Computed values

We ran LAK ΔSCF on r2SCAN geometries on an O atom (neighbours Ga at 1.90 Å (which has 3 O), Ga at 1.94 Å (4 O), Zn at 2.12 Å (3 O), In at 2.27 Å (6 O); 2.58 Å from the defect) at an O vacancy holding two H (charge 0; as two H on metals; the missing O was bonded to 2 Ga and 1 Zn; nearest metals Ga at 1.7 Å, Ga at 1.9 Å, Zn at 2.0 Å, Zn at 3.8 Å and In at 3.9 Å) in amorphous InGaZnO$_{4}$ (a-InGaZnO$_{4}$) (remark: not checked against measurements; a learned potential made the glass) and found that its O 1s chemical shift in binding energy, referenced to the average of all O sites in the defect-free film is 0.65 eV.